* dissociation of adsorbed Rh(CH2CHCH2)3 into adsorbed Rh(CH2CHCH2)2(CH2CHCH) and H on NH-precovered Rh(111) (3.8 NH per nm²), 1.57 nm² surface supercell: rev-vdW-DF2 (remark: this method missed its lab check on clean surfaces' barriers; it binds differently on the clean surface) change in transition-state energy from the clean surface, with both energies relative to the gas 0.52 eV
* reaction Mo(C6H6)2* + O* → Mo(cyclo[CCHCHCHCHCH])(C6H6)* + OH* on Mo(110) precovered with 4.6 O per nm², 1.75 nm² surface supercell: rev-vdW-DF2 (remark: this method missed its lab check on clean surfaces' barriers; the clean surface's cell may differ in width) change in transition-state energy from the clean surface, with both energies relative to the gas 0.50 eV
* the reaction Ir(EtCp)(cod)* → Ir(EtCp)* + cod* on Ir(111) precovered with 5.0 O per nm², 1.61 nm² cell, cod: 1,5-cyclooctadiene: r2SCAN+rVV10//rev-vdW-DF2 (remark: the same calculation in rev-vdW-DF2 missed its lab check on clean surfaces' barriers; the barrier may be too high, as the path starts above the reactants' lowest state; DFT didn't follow the whole path; the clean surface's value is doubtful) change in transition-state energy from the clean surface, with both energies relative to the gas -0.15 eV
* the reaction Ni(Me-amd)* → Ni* + Me-amd* on Al/Ni-terminated NiAl(110) precovered with 4.3 CN per nm², 0.94 nm² cell, Me-amd: N,N'-dimethylacetamidinate: RPBE//rev-vdW-DF2 (remark: the saddle has no imaginary mode on a rigid slab; the layer rearranges into a higher form than its reference, and a lower one may exist; the search may have missed a lower arrangement of the layer) change in transition-state energy from the clean surface, with both energies relative to the gas -1.06 eV
* H2* + O* → OH* + H* on Ru(0001) (11.8 O/nm² precoverage), 1.02 nm² surface supercell: optB88-vdW//rev-vdW-DF2 (remark: the same calculation in rev-vdW-DF2 missed its lab check on clean surfaces' barriers; it binds differently on the clean surface) change in transition-state energy from the clean surface, with both energies relative to the gas 1.41 eV
* reaction Cu(dmap)2* → Cu(dmap)* + dmap* on Al-terminated θ-CuAl2(001) precovered with 1.1 dmap per nm², 1.83 nm² cell, dmap: 1-dimethylamino-2-propoxide: r2SCAN+rVV10//rev-vdW-DF2 (remark: the same calculation in rev-vdW-DF2 missed its lab check on clean surfaces' barriers; the surface itself rearranges; it binds differently on the clean surface) change in transition-state energy from the clean surface, with both energies relative to the gas 0.59 eV
* H2O* → OH* + H* on O-precovered, Si-terminated tetragonal MoSi2(112) (14.5 O/nm²), 1.24 nm² surface supercell: RPBE//rev-vdW-DF2 (remark: the layer has a lower arrangement that the search missed; the barrier may be too high, as the path starts above the reactants' lowest state; the surface itself rearranges; the layer rearranges into a higher form than its reference, and a lower one may exist; may include a further rebuilding of the surface) change in transition-state energy from the clean surface, with both energies relative to the gas 0.37 eV